Calculated properties

1. O8 Sn1 Ti3 (Immm, #71): DFT-HSE06 calculated minimum direct band gap 3.39 eV
2. B12 Ru5 Tc1 (P-62m, #189), spin-orbit: if heavy: DFT-r2SCAN Allen-Dynes logarithmic average frequency ω$_{ln}$ (r2SCAN, any SOC correction included) 30.7 meV, λ⟨ω²⟩ (r2SCAN, with any SOC correction) 485 meV²
3. C15 Cl8 Mo4 N3 O4 (Amm2, #38): r2SCAN+rVV10 (remark: the magnetic order is undecided) maximum local magnetic moment 0.08 Bohr magnetons, saturation magnetisation μ_0M_s 0.02 T, magnitude of the spin polarisation of the Fermi-level density of states 1 %, magnetic energy difference ΔE = E$_{other}$ − E$_{FM}$ (lowest-energy other order) 3 meV per magnetic atom
4. Fe2 Ge1 S4 (P-42m, #111): r2SCAN with the gap of HSE06, with independent particles optical constant k of the film at 193 nm 1.01, n (film, λ = 193 nm) 2.17
5. Cu7 Na14 O28 Sn2 Ti5 (C2/m, #12): HSE06, on the structure from r2SCAN+U electronic part of the relative permittivity (ε$_{el}$) 3.89
6. HgTaHS2 (R3m): DFT-HSE06 calculated bandgap 0.73 eV
7. Au1 Br1 Cs3 (Ama2, #40), (010) surface: r2SCAN+rVV10 WF 2.44 eV
8. Rh1 Sn3 (Cmce, #64): r2SCAN+rVV10 formation energy -0.31 eV atom⁻¹
9. ordered Hg$_{0.5}$Zn$_{0.5}$O (R-3m, #166): DFT-HSE06 formation energy -0.82 eV atom⁻¹
10. rock salt LaTe: DFT-PBEsol density 6.78 g/cc, electronic DOS g(E$_{F}$) 0.72 per eV per atom; vs experimental value: density 6.68 g/cm³ (cubic, theoretical density)
11. ZnSb2 (P41212), temperature: 600, carriers: electrons, doping: 19: AMSET, without screening, in r2SCAN Seebeck coefficient calculated with AMSET at 600 K and an electron concentration of 10¹⁹ cm⁻³ -478 uV/K
12. ordered Na$_{1.5}$Li$_{1.5}$As (Cmce, #64), temperature: 300: Boltzmann equation in r2SCAN κ$_{l}$,avg at T = 300 K (r²SCAN) 0.86 W m-1 K-1, lattice thermal conductivity along the least conductive direction at 300 K (BTE, r2SCAN) 0.84 W m-1 K-1, max-to-min anisotropy ratio of the phonon thermal conductivity at 300 K from r²SCAN BTE calculations 1.03, r2SCAN BTE mode-averaged phonon linewidth normalized by frequency at 300 K 5.90 %, proportion of κ$_{L}$ due to wave-like phonon tunnelling at 300 K (Boltzmann equation, r2SCAN) 46.00 %